Ta_Ga-substituted α-Ga2O3 (R-3c) at an Ta fraction of 1.56% on the Ga site, 6.5×10²⁰ cm⁻³, periodic array of neutral dopants, at the undoped r2SCAN lattice, site symmetry 1, no spin-orbit coupling by LAK on r²SCAN geometries (remark: not checked against measurements; another form is close in energy, and other methods may prefer it) → Fermi energy measured from the bottom of the conduction band 0.852 eV
2H-CdSe (P6₃mc) with In substituting for 1.39% of the Cd, 2.4×10²⁰ cm⁻³, periodic array of neutral dopants, at the undoped r2SCAN+rVV10 lattice, no spin-orbit coupling by LAK on r²SCAN geometries (remark: not checked against measurements) → Fermi energy measured from the bottom of the conduction band 0.720 eV